Simulation summary

NbWGa (I4mm, No. 107)
functional: r2SCAN meta-GGA
reflectance at 589 nm: 51.34 %
refractive index at 589 nm: 3.933
refractive index at 193 nm: 2.128
extinction coefficient at 193 nm: 2.903

MnPtSe2S2 (P2/m, No. 10), m/n superlattice, m = 4, n = 4
functional: r2SCAN+rVV10
remark: doubtful: the k-mesh, or the interpolation on it, may be too coarse
reflectance at 589 nm: 43.32 %
refractive index at 589 nm: 3.799
extinction coefficient at 589 nm: 1.945

ZnGaPO (Pmc21, No. 26)
functional: r2SCAN meta-GGA
reflectance at 589 nm: 23.50 %
refractive index at 589 nm: 2.817
extinction coefficient at 589 nm: 0.401
refractive index at 193 nm: 2.315
extinction coefficient at 193 nm: 2.107

sodium niobate (NaNbO3) (P4mm, No. 99)
functional: r2SCAN meta-GGA
reflectance at 589 nm: 16.02 %
refractive index at 589 nm: 2.335
extinction coefficient at 589 nm: 0.000
refractive index at 193 nm: 1.086
extinction coefficient at 193 nm: 1.350

TaTiW2 (Pmma, No. 51), m/n superlattice, m = 2, n = 2
functional: DFT (PBEsol)
reflectance at 589 nm: 50.01 %
refractive index at 589 nm: 2.902
extinction coefficient at 589 nm: 2.828
refractive index at 193 nm: 1.115
extinction coefficient at 193 nm: 3.028

V2Pd (P4/nmm)
functional: DFT (PBEsol)
reflectance at 589 nm: 64.08 %
extinction coefficient at 193 nm: 2.422

MnPtSe4 (C2/m, No. 12)
functional: rMGGAC
reflectance at 589 nm: 41.79 %
refractive index at 589 nm: 3.642
extinction coefficient at 589 nm: 1.865
refractive index at 193 nm: 1.505
extinction coefficient at 193 nm: 1.054

Zr4MnFeZn2 (P4/mmm, No. 123), m/n superlattice, m = 1, n = 1
functional: LAK
reflectance at 589 nm: 53.95 %
refractive index at 589 nm: 3.942
extinction coefficient at 589 nm: 3.134
refractive index at 193 nm: 1.274
extinction coefficient at 193 nm: 2.313

BaPdRuGe2 (I-4m2)
functional: r2SCAN meta-GGA
reflectance at 589 nm: 45.59 %
refractive index at 589 nm: 2.805
extinction coefficient at 589 nm: 2.478
refractive index at 193 nm: 1.634
extinction coefficient at 193 nm: 1.569

TiO2-II (Pbcn)
functional: r2SCAN meta-GGA
remark: doubtful: two programs disagree under PBEsol
reflectance at 589 nm: 22.41 %
extinction coefficient at 193 nm: 1.180

Zr2Ti2Mn3Rh (P4mm, No. 99), m/n superlattice, m = 2, n = 2
functional: DFT (PBEsol)
remark: doubtful
reflectance at 589 nm: 60.05 %
refractive index at 193 nm: 0.898
extinction coefficient at 193 nm: 2.631

Zr3Ti3Sn2 (P-6m2, No. 187), m/n superlattice, m = 1, n = 1
functional: r2SCAN meta-GGA
reflectance at 589 nm: 55.38 %
refractive index at 589 nm: 2.848
extinction coefficient at 589 nm: 3.275
refractive index at 193 nm: 1.692
extinction coefficient at 193 nm: 2.572

Sc2Ti2GaGe (P4mm, No. 99), m/n superlattice, m = 1, n = 1
functional: AM05
reflectance at 589 nm: 52.42 %
refractive index at 589 nm: 2.810
extinction coefficient at 589 nm: 3.018
refractive index at 193 nm: 1.595
extinction coefficient at 193 nm: 2.671

ScGaInAlN4 (Pm), 1 + 1 superlattice
functional: HSE06 hybrid DFT
reflectance at 589 nm: 16.61 %
refractive index at 589 nm: 2.376
extinction coefficient at 589 nm: 0.000
refractive index at 193 nm: 2.870
extinction coefficient at 193 nm: 1.510

Nb5Pd (P4/mmm, No. 123)
functional: DFT (PBEsol)
remark: doubtful: two programs disagree under PBEsol
reflectance at 589 nm: 65.10 %
refractive index at 589 nm: 2.705
extinction coefficient at 589 nm: 4.156